Calculated properties

According to rigid-ion Morse (force field), SiGe3O8 [Immm] has an energy of mixing from GeO2 and SiO2 in the P42/mnm structure of 12.64 meV/atom.